Calculated properties

1. Ac2NI2Cl (space group No. 72), evaluated at temperature T = 600 K: r2SCAN+rVV10 lattice thermal conductivity κL of an individual 100 nm crystallite along the a axis 0.52 W m-1 K-1, intragrain lattice thermal conductivity along b for a grain size of 100 nm 0.35 W m-1 K-1, single-grain lattice thermal conductivity κl (c axis, 100 nm grain) 1.4 W m-1 K-1
2. BiMgVO5 (bismuth magnesium vanadium oxide) (space group No. 14), evaluated at temperature T = 600 K: DFT-r2SCAN lattice thermal conductivity κL of an individual 100 nm crystallite along the a axis 1.4 W m-1 K-1, intragrain lattice thermal conductivity along b for a grain size of 100 nm 1.4 W m-1 K-1, single-grain lattice thermal conductivity κl (c axis, 100 nm grain) 1.5 W m-1 K-1
3. Cu2NiMn3O8 (copper nickel manganese oxide) (space group No. 166), evaluated at temperature T = 300 K: r2SCAN+U lattice thermal conductivity κL of an individual 100 nm crystallite along the a axis 3.7 W m-1 K-1, intragrain lattice thermal conductivity along b for a grain size of 100 nm 3.7 W m-1 K-1, single-grain lattice thermal conductivity κl (c axis, 100 nm grain) 4.0 W m-1 K-1
4. Dy3GaO6 (dysprosium gallium oxide) (space group No. 36), evaluated at temperature T = 600 K: DFT-r2SCAN lattice thermal conductivity κL of an individual 100 nm crystallite along the a axis 2.2 W m-1 K-1, intragrain lattice thermal conductivity along b for a grain size of 100 nm 2.0 W m-1 K-1, single-grain lattice thermal conductivity κl (c axis, 100 nm grain) 2.7 W m-1 K-1
5. AgNiAuO4 (silver nickel gold oxide) (space group No. 74), evaluated at temperature T = 300 K: r2SCAN+U lattice thermal conductivity κL of an individual 100 nm crystallite along the a axis 1.7 W m-1 K-1, intragrain lattice thermal conductivity along b for a grain size of 100 nm 2.1 W m-1 K-1, single-grain lattice thermal conductivity κl (c axis, 100 nm grain) 1.5 W m-1 K-1
6. Sr2EuRuO6 (strontium europium ruthenium oxide) (space group No. 14), evaluated at temperature T = 300 K: DFT-r2SCAN lattice thermal conductivity κL of an individual 100 nm crystallite along the a axis 2.2 W m-1 K-1, intragrain lattice thermal conductivity along b for a grain size of 100 nm 2.2 W m-1 K-1, single-grain lattice thermal conductivity κl (c axis, 100 nm grain) 2.4 W m-1 K-1
7. orthorhombic NdCoO3 (space group Pnma), at 300 K: r2SCAN+U lattice thermal conductivity κL of an individual 100 nm crystallite along the a axis 4.2 W m-1 K-1, intragrain lattice thermal conductivity along b for a grain size of 100 nm 3.7 W m-1 K-1, single-grain lattice thermal conductivity κl (c axis, 100 nm grain) 4.2 W m-1 K-1
8. Ba2TaMoN5 (barium tantalum molybdenum nitride) (space group No. 36), evaluated at temperature T = 300 K: DFT-r2SCAN lattice thermal conductivity κL of an individual 100 nm crystallite along the a axis 4.9 W m-1 K-1, intragrain lattice thermal conductivity along b for a grain size of 100 nm 1.0 W m-1 K-1, single-grain lattice thermal conductivity κl (c axis, 100 nm grain) 1.3 W m-1 K-1
9. Ba2NiFe10Sn2O22 (space group No. 164), evaluated at temperature T = 600 K: r2SCAN+U lattice thermal conductivity κL of an individual 100 nm crystallite along the a axis 2.5 W m-1 K-1, intragrain lattice thermal conductivity along b for a grain size of 100 nm 2.5 W m-1 K-1, single-grain lattice thermal conductivity κl (c axis, 100 nm grain) 1.4 W m-1 K-1
10. SrHfGeO5 (space group No. 15), evaluated at temperature T = 600 K: DFT-r2SCAN lattice thermal conductivity κL of an individual 100 nm crystallite along the a axis 1.5 W m-1 K-1, intragrain lattice thermal conductivity along b for a grain size of 100 nm 1.3 W m-1 K-1, single-grain lattice thermal conductivity κl (c axis, 100 nm grain) 1.4 W m-1 K-1
11. Y4OsBr4 (yttrium osmium bromide) (space group No. 15), evaluated at temperature T = 600 K: r2SCAN+rVV10 lattice thermal conductivity κL of an individual 100 nm crystallite along the a axis 0.57 W m-1 K-1, intragrain lattice thermal conductivity along b for a grain size of 100 nm 0.57 W m-1 K-1, single-grain lattice thermal conductivity κl (c axis, 100 nm grain) 1.2 W m-1 K-1
12. LiScF4 (space group I41/a), at 600 K: DFT-r2SCAN lattice thermal conductivity κL of an individual 100 nm crystallite along the a axis 2.7 W m-1 K-1, intragrain lattice thermal conductivity along b for a grain size of 100 nm 2.7 W m-1 K-1, single-grain lattice thermal conductivity κl (c axis, 100 nm grain) 3.0 W m-1 K-1
13. CuGeS3 (space group No. 11), evaluated at temperature T = 600 K: r2SCAN+rVV10 (remark: metallic, and in good metals electrons carry most of the heat; the lattice part leaves out scattering by electrons, so may be too high) lattice thermal conductivity κL of an individual 100 nm crystallite along the a axis 1.8 W m-1 K-1, intragrain lattice thermal conductivity along b for a grain size of 100 nm 4.9 W m-1 K-1, single-grain lattice thermal conductivity κl (c axis, 100 nm grain) 0.35 W m-1 K-1
14. CdZnSn2Sb4 (space group I-4), at 300 K: r2SCAN+rVV10 lattice thermal conductivity κL of an individual 100 nm crystallite along the a axis 3.2 W m-1 K-1, intragrain lattice thermal conductivity along b for a grain size of 100 nm 3.2 W m-1 K-1, single-grain lattice thermal conductivity κl (c axis, 100 nm grain) 2.8 W m-1 K-1
15. AgScV2O7 (silver scandium vanadium oxide) (space group No. 5), evaluated at temperature T = 300 K: DFT-r2SCAN lattice thermal conductivity κL of an individual 100 nm crystallite along the a axis 1.4 W m-1 K-1, intragrain lattice thermal conductivity along b for a grain size of 100 nm 1.0 W m-1 K-1, single-grain lattice thermal conductivity κl (c axis, 100 nm grain) 1.6 W m-1 K-1
16. BaHBr (space group No. 129), evaluated at temperature T = 300 K: r2SCAN+rVV10 lattice thermal conductivity κL of an individual 100 nm crystallite along the a axis 3.1 W m-1 K-1, intragrain lattice thermal conductivity along b for a grain size of 100 nm 3.1 W m-1 K-1, single-grain lattice thermal conductivity κl (c axis, 100 nm grain) 2.1 W m-1 K-1
17. Ca2ZnN2 (calcium zinc nitride) (space group No. 139), evaluated at temperature T = 300 K: DFT-r2SCAN lattice thermal conductivity κL of an individual 100 nm crystallite along the a axis 6.9 W m-1 K-1, intragrain lattice thermal conductivity along b for a grain size of 100 nm 6.9 W m-1 K-1, single-grain lattice thermal conductivity κl (c axis, 100 nm grain) 10 W m-1 K-1
18. Na2YbGeO4 (space group I-42m), at 600 K: DFT-r2SCAN lattice thermal conductivity κL of an individual 100 nm crystallite along the a axis 2.6 W m-1 K-1, intragrain lattice thermal conductivity along b for a grain size of 100 nm 2.6 W m-1 K-1, single-grain lattice thermal conductivity κl (c axis, 100 nm grain) 1.6 W m-1 K-1
19. CdIn2Se4 (cadmium indium selenide) (space group No. 121), evaluated at temperature T = 600 K: r2SCAN+rVV10 lattice thermal conductivity κL of an individual 100 nm crystallite along the a axis 1.7 W m-1 K-1, intragrain lattice thermal conductivity along b for a grain size of 100 nm 1.7 W m-1 K-1, single-grain lattice thermal conductivity κl (c axis, 100 nm grain) 1.1 W m-1 K-1
20. AgZn2AlO4 (silver zinc aluminum oxide) (space group No. 121), evaluated at temperature T = 300 K: DFT-r2SCAN lattice thermal conductivity κL of an individual 100 nm crystallite along the a axis 3.5 W m-1 K-1, intragrain lattice thermal conductivity along b for a grain size of 100 nm 3.5 W m-1 K-1, single-grain lattice thermal conductivity κl (c axis, 100 nm grain) 2.8 W m-1 K-1
21. NaDySe2 (space group R-3m), at 300 K: r2SCAN+rVV10 lattice thermal conductivity κL of an individual 100 nm crystallite along the a axis 3.9 W m-1 K-1, intragrain lattice thermal conductivity along b for a grain size of 100 nm 3.9 W m-1 K-1, single-grain lattice thermal conductivity κl (c axis, 100 nm grain) 1.2 W m-1 K-1
22. ZnSnAsP (space group Cc), at 300 K: DFT-r2SCAN lattice thermal conductivity κL of an individual 100 nm crystallite along the a axis 6.4 W m-1 K-1, intragrain lattice thermal conductivity along b for a grain size of 100 nm 6.1 W m-1 K-1, single-grain lattice thermal conductivity κl (c axis, 100 nm grain) 6.7 W m-1 K-1
23. β-YF3-type YbF3, evaluated at temperature T = 300 K: DFT-r2SCAN lattice thermal conductivity κL of an individual 100 nm crystallite along the a axis 3.9 W m-1 K-1, intragrain lattice thermal conductivity along b for a grain size of 100 nm 3.8 W m-1 K-1, single-grain lattice thermal conductivity κl (c axis, 100 nm grain) 2.5 W m-1 K-1
24. RbSmO2 (rubidium samarium oxide) (space group No. 166), evaluated at temperature T = 600 K: DFT-r2SCAN lattice thermal conductivity κL of an individual 100 nm crystallite along the a axis 3.1 W m-1 K-1, intragrain lattice thermal conductivity along b for a grain size of 100 nm 3.1 W m-1 K-1, single-grain lattice thermal conductivity κl (c axis, 100 nm grain) 1.4 W m-1 K-1
25. SnF4 (tin fluoride) (space group No. 139), evaluated at temperature T = 300 K: r2SCAN+rVV10 lattice thermal conductivity κL of an individual 100 nm crystallite along the a axis 6.9 W m-1 K-1, intragrain lattice thermal conductivity along b for a grain size of 100 nm 6.9 W m-1 K-1, single-grain lattice thermal conductivity κl (c axis, 100 nm grain) 1.9 W m-1 K-1
26. Ca3FeN3 (calcium iron nitride) (space group No. 176), evaluated at temperature T = 300 K: DFT-r2SCAN lattice thermal conductivity κL of an individual 100 nm crystallite along the a axis 3.4 W m-1 K-1, intragrain lattice thermal conductivity along b for a grain size of 100 nm 3.4 W m-1 K-1, single-grain lattice thermal conductivity κl (c axis, 100 nm grain) 5.3 W m-1 K-1
27. BaCaMgAs2 (barium calcium magnesium arsenide) (space group No. 36), evaluated at temperature T = 600 K: r2SCAN+rVV10 lattice thermal conductivity κL of an individual 100 nm crystallite along the a axis 1.2 W m-1 K-1, intragrain lattice thermal conductivity along b for a grain size of 100 nm 0.73 W m-1 K-1, single-grain lattice thermal conductivity κl (c axis, 100 nm grain) 0.88 W m-1 K-1
28. ordered Hg0.5Zn0.5Se (space group No. 33), evaluated at temperature T = 300 K: r2SCAN+rVV10 lattice thermal conductivity κL of an individual 100 nm crystallite along the a axis 0.56 W m-1 K-1, intragrain lattice thermal conductivity along b for a grain size of 100 nm 0.59 W m-1 K-1, single-grain lattice thermal conductivity κl (c axis, 100 nm grain) 0.61 W m-1 K-1
29. Mg2Rh3O8 (magnesium rhodium oxide) (space group No. 12), evaluated at temperature T = 300 K: DFT-r2SCAN lattice thermal conductivity κL of an individual 100 nm crystallite along the a axis 3.6 W m-1 K-1, intragrain lattice thermal conductivity along b for a grain size of 100 nm 8.5 W m-1 K-1, single-grain lattice thermal conductivity κl (c axis, 100 nm grain) 9.1 W m-1 K-1
30. GeS2 (space group P42/nmc), at 600 K: r2SCAN+rVV10 lattice thermal conductivity κL of an individual 100 nm crystallite along the a axis 13 W m-1 K-1, intragrain lattice thermal conductivity along b for a grain size of 100 nm 13 W m-1 K-1, single-grain lattice thermal conductivity κl (c axis, 100 nm grain) 0.45 W m-1 K-1
31. MgS (space group R3m), at 300 K: DFT-r2SCAN lattice thermal conductivity κL of an individual 100 nm crystallite along the a axis 17 W m-1 K-1, intragrain lattice thermal conductivity along b for a grain size of 100 nm 17 W m-1 K-1, single-grain lattice thermal conductivity κl (c axis, 100 nm grain) 14 W m-1 K-1
32. ordered ZrSe1.5S0.5 (space group No. 31), evaluated at temperature T = 300 K: r2SCAN+rVV10 lattice thermal conductivity κL of an individual 100 nm crystallite along the a axis 5.7 W m-1 K-1, intragrain lattice thermal conductivity along b for a grain size of 100 nm 4.9 W m-1 K-1, single-grain lattice thermal conductivity κl (c axis, 100 nm grain) 0.86 W m-1 K-1